First-principles data

lanthanum nickel silicide (La2Ni9Si) in Cmmm, #65
functional: r2SCAN
nearest neighbours (Ni–Si): 2.38 Å
nearest neighbours (Ni–Ni): 2.40 Å
nearest neighbours (La–Ni): 2.84 Å

cesium mercury chloride (Cs4HgCl6) in P4/mnc, #128
functional: r2SCAN+rVV10
nearest neighbours (Hg–Cl): 2.39 Å
nearest neighbours (Cs–Cl): 3.40 Å

Mn-Zn-Ga compound MnZnGa2 in P4/mmm, #123
functional: r2SCAN
nearest neighbours (Mn–Ga): 2.74 Å
nearest neighbours (Zn–Ga): 2.74 Å

yttrium bismuth oxide (YBiO3) in C2/c, #15
functional: r2SCAN
nearest neighbours (Bi–O): 2.13 Å
nearest neighbours (Y–O): 2.23 Å

MgZn2-type DyRe2
functional: r2SCAN
nearest neighbours (Re–Re): 2.63 Å
nearest neighbours (Dy–Re): 3.13 Å

AgAu2SiTe4 in I-42m, #121
functional: r2SCAN+rVV10
nearest neighbours (Si–Te): 2.55 Å
nearest neighbours (Au–Te): 2.70 Å
nearest neighbours (Ag–Te): 2.76 Å

scheelite HoVO4
functional: r2SCAN
nearest neighbours (V–O): 1.72 Å
nearest neighbours (Ho–O): 2.33 Å

Pd9Si2Sb in P4/mmm, #123
functional: r2SCAN
nearest neighbours (Pd–Pd): 2.70 Å
nearest neighbours (Pd–Si): 2.70 Å
nearest neighbours (Pd–Sb): 2.77 Å

molybdenum osmium boride (Mo2OsB2) in Pnnm, #58
functional: r2SCAN
nearest neighbours (B–B): 1.86 Å
nearest neighbours (Os–B): 2.17 Å
nearest neighbours (Mo–B): 2.29 Å

mercury titanium vanadium iodide (HgTiVI6) in P312, #149
functional: r2SCAN+U+rVV10
nearest neighbours (Ti–I): 2.77 Å
nearest neighbours (V–I): 2.83 Å
nearest neighbours (Hg–I): 3.53 Å

Ca4InGa2 in R-3m
functional: r2SCAN
nearest neighbours (Ca–Ga): 3.15 Å
nearest neighbours (Ca–In): 3.23 Å

Mg-Ag-In compound MgAg5In2 in I4/mmm, #139
functional: r2SCAN
nearest neighbours (Ag–Ag): 2.92 Å
nearest neighbours (Ag–In): 2.92 Å
nearest neighbours (Mg–Ag): 2.92 Å